Simulation summary

We ran r2SCAN+rVV10 on the band of the symmetric Si-Cl stretch of Cl bonded to Si (mixed with the motion of the slab's own bonds; skeletal bend at Si bonded to three Cl and O; one mode per cell) at the reacting site before the step O-H* + O-SiCl3* → (O)2SiCl2* + HCl (earlier: SiCl4 binds at O-H and loses Cl as HCl) on amorphous SiO2 with a surface OH density of 4.1 nm⁻² (1.5 nm² per periodic cell) (remark: such values missed their lab check in r2SCAN+rVV10; one small patch, and a learned potential made the glass; less sure, as it couples to atoms that were held) and found that its harmonic wavenumber is 458 cm-1 and its harmonic wavenumber with D in place of H is 457 cm-1.